{"formula": "gaseous InF3(CO)", "case": "name: carbonyltrifluoroindium", "xc": "PBE0-D3(BJ)//ωB97X-D3(BJ)", "remark": "not checked against measurements", "vertical ionization energy [eV]": 12.89, "adiabatic ionization energy (the cation is rearranged) [eV]": 11.34, "vertical electron affinity [eV]": 0.79}
{"formula": "cubic SiC (3C, F-43m) doped with 7.6×10²⁰ cm⁻³ Ga (1.56% of the C sites)", "case": "periodic charge-neutral doping, pristine r2SCAN lattice constants, SOC not included", "xc": "r2SCAN", "remark": "not checked against measurements", "theoretical mean energy of the minority-spin Ga p level in the gap (above the valence band edge) [eV]": 1.15, "theoretical bottom of the minority-spin Ga p level in the gap (above the valence band edge) [eV]": 0.80, "theoretical top of the minority-spin Ga p level in the gap (above the valence band edge) [eV]": 1.41, "filling of the minority-spin Ga p level in the gap [%]": 67, "share on Ga of the minority-spin Ga p level in the gap [%]": 30}